First-principles data

cubic perovskite LaAlO<sub>3</sub>, +3% (110) biaxial strain by GW (G0W0 from PBEsol) -> computed band gap 4.52 eV [experiment: unstrained LaAlO3 (perovskite, R-3c): band gap = 5.6 eV]